Calculated properties

Calculations on neutral $\mathrm{Ir_{Pu}}$ in cubic Laves phase PuIr$_{2}$ (24-atom cell) with BEEF-vdW yield a density of electronic states g(E) within roughly 0.4 eV on either side of the Fermi level of 1.957 states/eV per atom, a spin polarization near E$_{F}$ of 69.57 %, a total magnetization of the cell of 31.43 Bohr magnetons and a largest local spin magnetic moment μ$_{spin}$ of 5.039 Bohr magnetons. With HSE, we obtain for the (10$\bar{1}$0) surface plane of Y$_{3}$Pt$_{2}$AgIn$_{3}$ [P$\bar{6}$2m, no. 189] (20.0 Å film) (remark: doubtful) a density of electronic states g(E) within roughly 0.2 eV on either side of the Fermi level of 0.429 states/eV per atom. Calculations on neutral $\mathrm{V_{Sb}}$ in Cs$_{2}$TiSb$_{2}$ [Ibam, no. 72] (30-atom cell, from the pure elements) with DFT-LDA (remark: doubtful: it includes the strain energy of another functional's geometry) yield a defect formation enthalpy ΔH$_{f}$ of 3.28 eV. Calculations on $\mathrm{Cd_{Mg}}$ (13-fold site) in Mg$_{3}$Sc$_{4}$Cu [P4/mmm, no. 123] (1 in 12) with DFT-LDA (remark: doubtful: it includes the strain energy of another functional's geometry) yield a substitutional energy of -0.72 eV. With EAM (force field), we obtain for CoNiCu$_{6}$ [R3m, no. 160] (remark: without LO-TO splitting) a highest Γ-point phonon frequency of 297 cm⁻¹. Calculations on a neutral O interstitial in SnGeSiO6 [P312] (27-atom cell) with GGA-PBEsol yield a calculated largest E$_{g}$ near the Fermi energy of 1.470 eV and a calculated ε(lowest unoccupied) − ε(highest occupied) of 1.470 eV. With rVV10, we obtain for an atomically thin sheet of 4H-AgI [P6$_{3}$mc, no. 186] (2 layers) a hole eff. mass (directional harmonic avg.) of 0.501 m₀. Calculations on neutral $\mathrm{V_{Mo}}$ (site 5 of 7) in W$_{2}$Mo$_{13}$ [P$\bar{1}$, no. 2] (30-atom cell, Mo-rich) with PET-OMAD-S (machine-learned potential) yield a defect formation enthalpy ΔH$_{f}$ of 3.14 eV. Calculations on Nb$_{3}$N [Pnma, no. 62] with HSE yield a density of electronic states g(E) within roughly 0.4 eV on either side of the Fermi level of 0.330 states/eV per atom. Calculations on the (100) surface plane of Hg$_{2}$Zn$_{3}$Se$_{5}$ [Imm2, no. 44] (4.1 Å film) with SevenNet-0 (machine-learned potential) yield a surface energy γ of 0.16 J/m2. With r2SCAN+rVV10, we obtain for $\mathrm{Zr_{V}}$ in cubic HfV$_{2}$O$_{7}$ [Pa$\bar{3}$, no. 205] (1 in 8) a substitutional energy of 0.99 eV. Calculations on neutral $\mathrm{V_{Au}}$ in Ti$_{3}$AuH$_{3}$ [Pm$\bar{3}$n, no. 223] (28-atom cell) with HSE yield a density of electronic states g(E) within roughly 0.4 eV on either side of the Fermi level of 0.465 states/eV per atom. With DFT-LDA, we obtain for the (110) surface of Sc5As4Se [I4/m] (6.0 Å film) an electron work function of 4.04 eV. With TM, we obtain for the (110) surface plane of YScAuAg [P4mm, no. 99] (9.7 Å film) (remark: doubtful: it includes the strain energy of another functional's geometry) a surface energy γ of 1.30 J/m2. With HSE06+D3(BJ), we obtain for $\mathrm{P_{S}}$ (next to 1 Mo and 2 Ti) in TiMo$_{2}$S$_{3}$Se$_{3}$ [Cm, no. 8] (1 in 9) a calculated largest E$_{g}$ near the Fermi energy of 0.390 eV. With PET-OMat-S (machine-learned potential), we obtain for In2GaP2As [P-3m1] a formation energy from the elements of 0.01 eV atom⁻¹. Calculations on a (010) slab of RbCo$_{3}$O$_{6}$ (about 13 Å thick (on the ordered crystal's own axes), with Ir for the outermost Co) with HSE yield a magnetic moment per atom of 0.20 μB per atom. With vdW-DF, we obtain for the (11$\bar{2}$0) surface plane of BaGeOsO$_{6}$ [P312, no. 149] (5.2 Å film) (remark: doubtful: it includes the strain energy of another functional's geometry) a surface energy γ of 0.43 J/m2. Calculations on the (0001) surface plane of ScTi$_{3}$In$_{3}$ [P6$_{3}$/m, no. 176] (7.0 Å film) with r²SCAN yield an average nearest-neighbor distance of 2.881 angstrom, a geometric slab thickness excluding atomic radii of 5.073 angstrom and a shortest interatomic distance of 2.808 angstrom. Calculations on the (100) surface plane of CoPdNi$_{2}$ [I$\bar{4}$m2, no. 119] (8.9 Å film) with HISS (remark: doubtful: the cells may be in different spin or electronic states, so their differences needn't come from the stated change) yield a density of electronic states g(E) within roughly 0.2 eV on either side of the Fermi level of 0.213 states/eV per atom, a spin polarization near E$_{F}$ of -12.49 % and a largest local spin magnetic moment μ$_{spin}$ of 2.442 Bohr magnetons. Calculations on the (110) surface plane of La$_{2}$IrPd [Fm$\bar{3}$m, no. 225] (7.6 Å film) with r²SCAN (remark: doubtful) yield a density of electronic states g(E) within roughly 0.2 eV on either side of the Fermi level of 0.581 states/eV per atom. With SevenNet-0 (machine-learned potential), we obtain for Ge$_{4}$N$_{4}$SO [Cm, no. 8] a formation energy from the elements of -0.36 eV atom⁻¹. With optPBE-vdW, we obtain for the (001) surface plane of BaSn$_{2}$O$_{3}$ [Imma, no. 74] (15.4 Å film) an ionization potential (IP) of 4.40 eV. Calculations on the (001) surface plane of AuIn [Cmcm, no. 63] (6.4 Å film) with GGA-PBEsol yield an electron work function of 4.40 eV. Calculations on neutral $\mathrm{Sn_{La}}$ (next to 1 P, 2 Sn and 3 Te) in La$_{4}$SnPTe$_{2}$ [P2/m, no. 10] (32-atom cell) with r2SCAN+SOC yield a density of electronic states g(E) within roughly 0.4 eV on either side of the Fermi level of 0.316 states/eV per atom. Calculations on $\mathrm{Zn_{Ga}}$ in In$_{3}$GaP$_{3}$As [Amm2, no. 38] (1 in 4) with GGA-PBEsol yield a calculated largest E$_{g}$ near the Fermi energy of 0.477 eV and a calculated ε(lowest unoccupied) − ε(highest occupied) of 0.000 eV. Calculations on the (001) surface plane of SrCaInN [Cmcm, no. 63] (4.9 Å film) with HSE (remark: doubtful) yield a calculated minimum vertical band gap of 0.347 eV. With HSEsol, we obtain for the (10$\bar{1}$0) surface plane of In$_{5}$Sn [R32, no. 155] (6.6 Å film) an electron work function of 4.07 eV. Calculations on $\mathrm{Zn_{Si}}$ in Fe$_{2}$GaSi [P4/mmm, no. 123] (1 in 8) with r²SCAN (remark: doubtful: the cells may be in different spin or electronic states, so their differences needn't come from the stated change) yield a density of electronic states g(E) within roughly 0.4 eV on either side of the Fermi level of 0.602 states/eV per atom, a spin polarization near E$_{F}$ of -24.24 %, a total magnetization of the cell of 4.562 Bohr magnetons and a largest local spin magnetic moment μ$_{spin}$ of 1.171 Bohr magnetons. With GGA-PBEsol, we obtain for the (110) surface plane of LiCdBO$_{3}$ [P$\bar{1}$, no. 2] (8.8 Å film) an ionization potential (IP) of 5.30 eV. With r2SCAN+SOC, we obtain for Hf4Zr3Ti [Pmn21] a density of electronic states g(E) within roughly 0.4 eV on either side of the Fermi level of 0.961 states/eV per atom. With r²SCAN, we obtain for $\mathrm{Fe_{Ni}}$ in Pd$_{2}$Ni$_{2}$GeSi [P4mm, no. 99] (1 in 8) a lattice parameter a of 3.564 angstrom, a unit-cell parameter c of 6.162 angstrom, an avg. dopant–NN distance (12 neighbors) of 2.575 angstrom and a relative variation of the volume per atom of 0.086 %.